HSE06 hybrid DFT run on Si (elemental silicon), Na interstitial (Naᵢ), net charge +1 e (remark: its small supercell probably lowers the symmetry) finished: d_Na–Si (4 nearest Si) = 2.49 Å, stretching force constant between sodium and each of its 4 nearest silicon atoms = 4.7 eV/Å², sodium–silicon separation for the 5th to 10th closest neighbouring silicon atoms = 2.77 Å, Na–Si stretching force constant for the 5th to 10th nearest Si atoms = 2.2 eV/Å²